At the DFT-PBEsol level, purple plague (AuAl$_2$) (remark: not checked against measurements) shows a Drude plasma frequency squared, (ħω_p,D)² of 58.4 eV².

According to RPBE, C15 Al2Sc (Fd-3m) (remark: not checked against measurements) has a Drude plasma frequency squared, (ħω_p,D)² of 15.6 eV².

At the DFT-PBEsol level, AuCu3-type YIn3 (Pm-3m) (remark: not checked against measurements) shows a Drude plasma frequency squared, (ħω_p,D)² of 41.5 eV².

According to DFT-PBEsol, CaCu4In (F-43m) (remark: not checked against measurements) has a Drude plasma frequency squared, (ħω_p,D)² of 25.9 eV².

According to DFT-PBEsol, FeB-type HfSi (Pnma, orthorhombic) (remark: not checked against measurements) has a square of the intraband plasma energy along the a axis of 8.44 eV², a bb component of the squared intraband plasma frequency, (ħω_p,bb)² of 8.95 eV² and a square of the intraband plasma energy along the c axis of 8.54 eV².

At the r2SCAN + spin-orbit coupling level, ZrNi$_2$Al$_5$ (I4/mmm, tetragonal) (remark: not checked against measurements) shows a square of the intraband plasma energy along the a axis of 22.2 eV² and a square of the intraband plasma energy along the c axis of 8.01 eV².

At the DFT-PBEsol level, yuanjiangite (AuSn) (remark: not checked against measurements) shows a square of the intraband plasma energy along the a axis of 57.5 eV² and a square of the intraband plasma energy along the c axis of 47.0 eV².

According to DFT-r2SCAN, ε1-Cu3Ge (Pmmn) (with the a axis shorter than b) (remark: not checked against measurements) has a square of the intraband plasma energy along the a axis of 59.6 eV², a bb component of the squared intraband plasma frequency, (ħω_p,bb)² of 49.4 eV² and a square of the intraband plasma energy along the c axis of 41.3 eV².

At the RPBE level, Cd$_3$In (Pm$\bar{3}$m, cubic) (remark: not checked against measurements; the lattice has imaginary phonons at 295 K in one or more functionals) shows a Drude plasma frequency squared, (ħω_p,D)² of 70.7 eV².

At the r2SCAN + spin-orbit coupling level, Ti2InC (P63/mmc) (remark: not checked against measurements) shows a square of the intraband plasma energy along the a axis of 17.9 eV² and a square of the intraband plasma energy along the c axis of 3.23 eV².

At the RPBE level, fluorite-type PtGa2 (Fm-3m) (remark: not checked against measurements) shows a Drude plasma frequency squared, (ħω_p,D)² of 61.5 eV².

At the DFT-r2SCAN level, CsCl-type LiAg (Pm$\bar{3}$m, cubic) (remark: not checked against measurements) shows a Drude plasma frequency squared, (ħω_p,D)² of 59.8 eV².

At the RPBE level, Ni2Si (Pnma) (remark: not checked against measurements) shows a square of the intraband plasma energy along the a axis of 17.7 eV², a bb component of the squared intraband plasma frequency, (ħω_p,bb)² of 17.9 eV² and a square of the intraband plasma energy along the c axis of 15.7 eV².

At the DFT-PBEsol level, Os (P63/mmc) (remark: not checked against measurements) shows a square of the intraband plasma energy along the a axis of 65.1 eV² and a square of the intraband plasma energy along the c axis of 90.1 eV².

At the DFT-PBEsol level, CaNi$_2$Si (P6$_3$/mmc, hexagonal) (remark: not checked against measurements) shows a square of the intraband plasma energy along the a axis of 42.9 eV² and a square of the intraband plasma energy along the c axis of 8.08 eV².

At the RPBE level, ScNi2Ga (Fm-3m) (remark: not checked against measurements) shows a Drude plasma frequency squared, (ħω_p,D)² of 27.0 eV².